HfO2 [Pca21], F–N complex (F_O–N_O), most favourable atomic arrangement for each defect charge
functional: r2SCAN
remark: the supercell may bias an open shell's anisotropy; not checked against measurements
algebraically smallest eigenvalue of Pij, the elastic dipole tensor, in the +1 charge state with EF at the valence-band edge (positive if the crystal expands): 0.4 eV
middle principal elastic dipole moment at charge +1, Fermi level at VBM (sign convention: positive expands the crystal): 3.4 eV
P_max(q = +1, EF = E_VBM), largest eigenvalue of the elastic dipole tensor (positive = expansion): 6.1 eV

MnP-type NiSi [Pnma], interstitial B (B_i), in the most stable geometry along its diffusion pathway
functional: RPBE
remark: a rival form or path lies close; not checked against measurements
lowest eigenvalue of the elastic dipole tensor (positive for lattice expansion): 3.3 eV
middle principal value of the elastic dipole tensor Pij (positive = expands the crystal): 6.6 eV
maximum eigenvalue of the elastic dipole tensor Pij (positive = expansive): 8.2 eV

diamond (C), substitutional S impurity (S_C), most favourable atomic arrangement for each defect charge
functional: DD-r2SCAN
lowest principal value of the force dipole tensor at defect charge q = 0 (positive when it dilates the crystal): 2.6 eV
intermediate eigenvalue of the elastic dipole tensor in charge state 0 (positive for lattice expansion): 14.3 eV
largest eigenvalue of the defect force-dipole tensor at charge 0 (positive when the defect expands the lattice): 56.7 eV

sinoite (Si2N2O), Zn incorporated on the Si sublattice (Zn_Si), most favourable atomic arrangement for each defect charge
functional: HSEsol
remark: the supercell may bias an open shell's anisotropy; not checked against measurements
lowest principal value of the force dipole tensor at defect charge q = 0 (positive when it dilates the crystal): 3.3 eV
intermediate eigenvalue of the elastic dipole tensor in charge state 0 (positive for lattice expansion): 9.4 eV
largest eigenvalue of the defect force-dipole tensor at charge 0 (positive when the defect expands the lattice): 10.2 eV

wurtzite AlN [P63mc], Si on Al's site next to a vacancy of N, in its lowest form at each charge
functional: HSE06
remark: not checked against measurements
lowest principal value of the force dipole tensor at defect charge q = 0 (positive when it dilates the crystal): -10.7 eV
intermediate eigenvalue of the elastic dipole tensor in charge state 0 (positive for lattice expansion): -10.7 eV
largest eigenvalue of the defect force-dipole tensor at charge 0 (positive when the defect expands the lattice): 10.0 eV

zinc-blende GaAs, interstitial B (B_i), in the most stable geometry along its diffusion pathway
functional: r2SCAN
remark: a rival form or path lies close; this method missed its lab check
algebraically smallest eigenvalue of Pij, the elastic dipole tensor, in the -1 charge state with EF at the valence-band edge (positive if the crystal expands): -1.2 eV
middle principal elastic dipole moment at charge -1, Fermi level at VBM (sign convention: positive expands the crystal): 3.6 eV
P_max(q = -1, EF = E_VBM), largest eigenvalue of the elastic dipole tensor (positive = expansion): 15.7 eV

diamond-cubic Ge, substitutional Cu impurity (Cu_Ge), most favourable atomic arrangement for each defect charge
functional: HSE06
algebraically smallest eigenvalue of Pij, the elastic dipole tensor, in the -2 charge state with EF at the valence-band edge (positive if the crystal expands): -4.3 eV
middle principal elastic dipole moment at charge -2, Fermi level at VBM (sign convention: positive expands the crystal): 1.5 eV
P_max(q = -2, EF = E_VBM), largest eigenvalue of the elastic dipole tensor (positive = expansion): 1.5 eV

rhombohedral perovskite LaAlO3, lanthanum–oxygen divacancy (V_La–V_O), most favourable atomic arrangement for each defect charge
functional: HSE06
remark: rough, as the host's stress is far from linear; depends on the cell's size; not checked against measurements
algebraically smallest eigenvalue of Pij, the elastic dipole tensor, in the +1 charge state with EF at the valence-band edge (positive if the crystal expands): -8.0 eV
middle principal elastic dipole moment at charge +1, Fermi level at VBM (sign convention: positive expands the crystal): 3.1 eV
P_max(q = +1, EF = E_VBM), largest eigenvalue of the elastic dipole tensor (positive = expansion): 15.9 eV

hexagonal GeO2, oxygen divacancy (V_O–V_O), most favourable atomic arrangement for each defect charge
functional: r2SCAN
remark: not checked against measurements
lowest principal value of the force dipole tensor at defect charge q = 0 (positive when it dilates the crystal): -9.9 eV
intermediate eigenvalue of the elastic dipole tensor in charge state 0 (positive for lattice expansion): -2.5 eV
largest eigenvalue of the defect force-dipole tensor at charge 0 (positive when the defect expands the lattice): -1.2 eV

beta-Si3N4, Nb incorporated on the Si sublattice (Nb_Si), most favourable atomic arrangement for each defect charge
functional: r2SCAN
remark: the supercell may bias an open shell's anisotropy; not checked against measurements
algebraically smallest eigenvalue of Pij, the elastic dipole tensor, in the -1 charge state with EF at the valence-band edge (positive if the crystal expands): 10.2 eV
middle principal elastic dipole moment at charge -1, Fermi level at VBM (sign convention: positive expands the crystal): 23.6 eV
P_max(q = -1, EF = E_VBM), largest eigenvalue of the elastic dipole tensor (positive = expansion): 24.4 eV

bixbyite In2O3 [Ia-3], Si on In's site next to a vacancy of In, in its lowest form at each charge
functional: r2SCAN
remark: not checked against measurements
algebraically smallest eigenvalue of Pij, the elastic dipole tensor, in the -2 charge state with EF at the valence-band edge (positive if the crystal expands): -10.5 eV
middle principal elastic dipole moment at charge -2, Fermi level at VBM (sign convention: positive expands the crystal): 0.0 eV
P_max(q = -2, EF = E_VBM), largest eigenvalue of the elastic dipole tensor (positive = expansion): 10.8 eV

beta-Ga2O3 [C2/m], Li on Ga's site next to interstitial H, in its lowest form at each charge
functional: HSE06
remark: not checked against measurements
algebraically smallest eigenvalue of Pij, the elastic dipole tensor, in the -1 charge state with EF at the valence-band edge (positive if the crystal expands): 0.0 eV
middle principal elastic dipole moment at charge -1, Fermi level at VBM (sign convention: positive expands the crystal): 1.3 eV
P_max(q = -1, EF = E_VBM), largest eigenvalue of the elastic dipole tensor (positive = expansion): 3.5 eV